Computed values

| compound | space group | system | theory | volume [Å³ per atom] |
|---|---|---|---|---|
| Li₃RhO₄ | Cmmm | -1% isotropic strain within the (010) plane | HSE06 | 8.6 |